{"compound": "Ag3PSe4", "space_group": "Pmn2_1", "system": "V_Ag, 4b site (0.2, 0.28, 0.38)", "method": "HSE06 hybrid DFT", "(1-/0) acceptor level above the valence band [eV]": 0.11, "(1-/0) acceptor level below the conduction band [eV]": 1.29}